Calculated properties

cristobalite-type germania in P41212, No. 92 / r²SCAN / G-modulus 26 GPa / tensile modulus 54 GPa; vs lab value: GeO2 (amorphous): Young's modulus = 43 GPa; GeO2 (tetragonal, P42/mnm): shear modulus = 150 GPa
In12PrS36Y11 in Pm, No. 6 / HSE06+D3 / formation enthalpy -1.5 eV atom⁻¹